DFT results

*CH₃CHCH₂N(CH₃)CH₃ → *CH₃CHCHN(CH₃)CH₃ + *H on the Ni/Si-terminated NiSi(111) facet / r2SCAN+rVV10//rev-vdW-DF2 (remark: not checked against measurements) / ΔE of reaction with adsorbates at infinite separation -0.27 eV
thermal AB-cycle ALD of NiSi₂ (A = Ni(CO)₄, B = SiH₂I₂) on Si-terminated NiSi₂(111), doses: 10 Pa for 2 s then 100 Pa for 10 s, with 5 s purges / a mean-field microkinetic model on r2SCAN+rVV10//rev-vdW-DF2 (worse than guessing on published processes) (remark: this model missed its lab check; growth from the precursor alone may be false; the model has no sink for the precursor's carbon, so any that stays limits growth; saturation is unsure, as dense layers rebuild the surface; no growth of NiSi2, with solid SiO2 favoured; that may be false, as this functional puts deposition too far uphill; not yet steady) / net growth per cycle of nickel at a deposition temperature of 200 °C 0.0062 atoms/nm² / net growth per cycle of silicon at a deposition temperature of 200 °C 0.00 atoms/nm²
Mo-O bond breaking by H2O in the water-solvated MoO₂(OH)-OMoO₂OH cluster model of MoO₃, +3 explicit H2O, pure H2O, hydrolysis / r2SCAN-D4/SMD//B3LYP-D4 (remark: this method missed its lab check; in ωB97M-V/SMD it lies below a neighboring minimum, so is no barrier from that side; includes the metal's uptake of water; the metal may hold too few waters; forms with a further bridge, which can be much lower, were left out) / free energy barrier to Mo–O bond breaking measured from the isolated reactants at 25 °C 2.9 kJ/mol
third intermediate in the aqueous cleavage of the Si-N bond of Si(NH2)F2-NH2 (a cluster model of silicon nitride) by water, 3 further explicit waters, in pure water, associative path; at this point: adduct / ωB97M-V/SMD//B3LYP-D4 / Wiberg bond order between the central Si and the leaving N 0.44 / partial charge on the central Si from IAO population analysis 1.92 e / leaving N atom charge (IAO) -0.78 e / Si-O WBO (newly formed bond) 0.69
TiN (titanium mononitride) in #225, free-standing (100) nanofilm (thickness 0.21 nm), conduction along [001] at 300 K, thickness of 1 atomic plane / RPBE on rescaled r2SCAN geometries (remark: not checked against measurements) / ballistic conductance per unit width 2.66 G₀/nm / ballistic conductance per unit area 0.964 ×10¹⁵ S/m² / area-normalized ballistic conductance relative to bulk 0.878 / conductivity ratio σ/σ_bulk assuming equal, constant relaxation times 0.500 / relative contribution of the majority spin channel to the total ballistic conductance 86 %
HfZrO₄ (HZO) in #7, Co on the Hf site, total magnetization (μB): 2 for q = +1, 3 for q = 0, metastable minimum for q = 0 / HSE06 (remark: the same atoms are lower as another defect; such energies were too low in their lab check) / vertical emission energy for radiative electron capture at charge state +1 3.38 eV
the reaction CH3CH(CH3)OH* → CH3CH(CH2)OH* + H* on Rh(111) / harmonic transition-state theory on optB88-vdW//rev-vdW-DF2 (remark: the same calculation in rev-vdW-DF2 missed its lab check on barriers) / log10 of the forward rate coefficient in s⁻¹ at 200 °C 5.2 / log10 of the forward rate coefficient in s⁻¹ at 300 °C 6.5 / log10 of the forward rate coefficient in s⁻¹ at 400 °C 7.3 / log₁₀(k_−1/s⁻¹), reverse step, per site with θ = 1 for each reacting adsorbate, T = 300 °C 7.0 / common logarithm of the reaction probability per molecule striking the surface from the gas at 300 °C -2.6
cleavage of the TaF₅–PH₃ bond in gas-phase TaF₅(PH₃) / r2SCAN-D4//ωB97X-D3(BJ) (remark: not checked against measurements) / BDE(0 K) 0.56 eV